Calculated properties

- K6TcAs3O (P63mc): r2SCAN meta-GGA energy of formation -0.7 eV/atom
- LiCaSb (Pnma): r²SCANh net moment 0.0 μB/atom